Compound & Space group & System & Theory & Remark & Result \\
\hline
the aqueous cleavage of the Hf-O bond of Hf(OH)F2-OHf(OH)3 (a cluster model of HfO2) by H2O2 (keeping its O-O bond) & - & 3 further explicit waters, etchant at 1 mol/L, a path on which the metal first binds the new group & LC-ωPBE-D3(BJ)/SMD//B3LYP-D4 & this method missed its lab check; the change with temperature is unreliable; the metal has fewer neighbors than in many solids, so may react far more easily than its film; the metal may hold too few waters; ωB97M-V's barriers on metals are below measured ones; forms with a further bridge, which can be much lower, were left out & log10 of the per-bond transition state theory rate in s⁻¹ at 80 °C in 1 M etchant 2.8 \\
ordered Hf₀.₅Zr₀.₅O₂ & Pc & O-site F adjacent to Hf-site Y, polar orthorhombic phase, Hf and Zr in alternate (001) planes, charge -1, spin 1/2, on the O site with 1 Hf and 2 Zr at a mean 2.11 Å, about C1 symmetry, nucleus: Hf with 7 O at 2.05 to 2.25 Å, 3.23 Å from the atom with the most spin & r²SCAN on HSE06 geometries & hardly checked against measurements for such a metal; this charge is never the stable one; the isotropic part lacks core polarization & isotropic component of the ¹⁷⁷Hf hyperfine tensor -13.1 MHz; axial part (A∥ − A_iso)/2 of the ¹⁷⁷Hf hyperfine tensor 2.97 MHz \\
HCOO adsorbed on Rh(211) precovered with 2.8 CH2CHCH2 per nm² & - & 1.07 nm² cell & rev-vdW-DF2 & - & closest O(ads)–Rh(surf) contact 2.10 angstrom; r(O–C) within the adsorbate 1.26 angstrom; r(C–H) within the adsorbate 1.11 angstrom \\
fivefold site of ScF₃(100) & - & reaction Sc(SCH3)2* + F* → Sc vacancy + ScF(SCH3)2(g) at a top Sc atom (originally bonded to 5 F), lateral cell area of 1.62 nm² & rev-vdW-DF2//r²SCAN+rVV10 & not checked against measurements; a state may be metastable; includes a rearrangement of the surface; the vacancy's form may be peculiar to r2SCAN+rVV10 & desorption energy of the volatile etch product 5.37 eV \\
hydroxylated h-La₂O₃(0001) slab carrying 10.0 OH groups per nm² & - & band of the antisymmetric La-O stretch of O bonded to Hf and three La (one mode per cell) at the reacting site after the step O-H* + O-HfCl3* → (O)2HfCl2* + HCl (earlier: HfCl4 binds at O-H and loses Cl as HCl), lateral cell size 1.2 nm² & PBEsol & not checked against measurements; one of several forms of this termination; the product may have lower forms & integrated IR absorption intensity per cell, polarised along the surface normal 0.2 km/mol \\
cleavage of Si₂Cl₆* to 2 SiCl₃* on Si-terminated Mo₃Si(110) at 3.0 N(CH₃)₂ nm⁻² precoverage & - & simulation cell of 1.35 nm² in the surface plane & r²SCAN+rVV10//rev-vdW-DF2 & the same calculation in rev-vdW-DF2 missed its lab check on clean surfaces' barriers; the layer rearranges into a higher form than its reference, and a lower one may exist; no saddle was found on the path & energy of the highest point on the proposed path relative to the adsorbed reactant 1.33 eV; barrier along the proposed path, relative to the gas-phase reactant 0.83 eV \\
a shorted capacitor of polar (Pca21) ZrO2 (001) between N-ended ZrN(111) electrodes & - & 8 cation planes thick, rock-salt ZrN strained to fit the film, single domain, polarization counted from cubic fluorite & PBEsol with a finer k-mesh on r²SCAN+rVV10 geometries & the same calculation in r2SCAN+rVV10 missed its lab check; the electrode is strained by up to 6.2%; an electrode reconstructed; an interface reacted; includes any change in the interface's bonding & electron barrier change ΔΦn upon polarization switching (away from the electrode minus toward it) 0.58 eV \\
COOH* → CO₂* + H* on Ir(100) & - & - & harmonic transition-state theory on rev-vdW-DF2 & this method missed its lab check on barriers & log10 k_fwd (s⁻¹) at 200 °C 3.5; log10 k_fwd (s⁻¹) at 300 °C 5.1; log10 k_fwd (s⁻¹) at 400 °C 6.3; log10(k_rev/s⁻¹) at 300 °C, per site at unit coverages 6.3 \\